Computed values

Fe2SeTe (P-6m2), (11-20) surface, 7.8 Å film; PW91 (remark: doubtful: it includes the strain energy of another functional's geometry); surface energy per unit area 0.33 J/m2
rutile TiO2 (P42/mnm), (001) surface, 4.4 Å film; PBE+U (remark: doubtful: it includes the strain energy of another functional's geometry); surface energy per unit area 2.04 J/m2 [expt.: TiO2 (rutile, P42/mnm): mean surface energy = 2.2 J/m² (calorimetry)]
Rb2CO3 (P63/mcm), (10-11) surface, 6.1 Å film; GGA-PBEsol; surface energy per unit area 0.22 J/m2
(11-20)-oriented ordered Mg0.5Cd0.5Te surface (P3m1), film thickness 6.9 Å; WC (remark: doubtful: it includes the strain energy of another functional's geometry); surface energy per unit area 0.34 J/m2